MgTa2Pt9 [P4/mmm] by DFT-r2SCAN → bare plasma frequency ω_pl 2.03 eV, √⟨v_F²⟩ 5.90 ×10⁵ m/s, ρλ 79.4 ×10⁻¹⁶ Ω m², minimum plasma energy ħω_p 2.01 eV, maximum plasma frequency 2.08 eV, resistivity–mean free path product along the best axis 69.1 ×10⁻¹⁶ Ω m²
Cr2CoRu [Pmmm] by DFT-r2SCAN → bare plasma frequency ω_pl 4.74 eV, √⟨v_F²⟩ 2.95 ×10⁵ m/s, ρλ 7.34 ×10⁻¹⁶ Ω m², minimum plasma energy ħω_p 4.29 eV, maximum plasma frequency 5.07 eV, resistivity–mean free path product along the best axis 6.68 ×10⁻¹⁶ Ω m²
Y2AgBi4 [P-4m2] by r²SCAN+rVV10 → bare plasma frequency ω_pl 4.95 eV, √⟨v_F²⟩ 8.04 ×10⁵ m/s, ρλ 17.5 ×10⁻¹⁶ Ω m², minimum plasma energy ħω_p 2.90 eV, maximum plasma frequency 5.70 eV, resistivity–mean free path product along the best axis 13.6 ×10⁻¹⁶ Ω m²
Mn3Co20B6 [Fm-3m] by DFT-r2SCAN → bare plasma frequency ω_pl 2.32 eV, √⟨v_F²⟩ 1.70 ×10⁵ m/s, ρλ 19.4 ×10⁻¹⁶ Ω m², spin polarisation of the current 53 %